Simulation summary

1. reaction [Cu(H₂O)₄]⁺ + CHN₄⁻ ⇌ [Cu(CHN₄)(H₂O)₂] + 2 H₂O in aqueous solution, ligand, in any protonation state: tetrazolate: DLPNO-CCSD(T)/CBS//B3LYP-D4 plus ωB97M-V/SMD solvation with no outer waters (remark: the same calculation in ωB97M-V/SMD missed its lab check; the method's mean absolute error on like measurements is 9.5 log units; a structure keeps a stray imaginary mode) log K for binding at 25 °C 11.5
2. reaction of [Co(NH₃)₄(H₂O)₂]³⁺ with NH₃ in water to yield [Co(NH₃)₅(H₂O)]³⁺ and H₂O: ωB97M-V/SMD//B3LYP-D4 with 12 explicit outer waters plus a DLPNO-CCSD(T) correction found without them (remark: the same calculation in ωB97M-V/SMD missed its lab check; the method's mean absolute error on like measurements is 2.3 log units) log K for binding at 25 °C 6.1